DFT results

CaSnSe2 (P4/mmm) was studied in r2SCAN+rVV10, where its compression modulus equals 55 GPa.
Within r2SCAN meta-GGA, trigonal Sc6Mg2B8F (P-3m1, No. 164) is found to have a compression modulus of 113 GPa.
trigonal TlBa6TiRu4O18 (P-3m1, No. 164) was studied in r2SCAN+rVV10, where its compression modulus equals 76 GPa.
hexagonal Zr3Ta2Si3C (P63/mcm, No. 193) was studied in r2SCAN meta-GGA, where its compression modulus equals 187 GPa.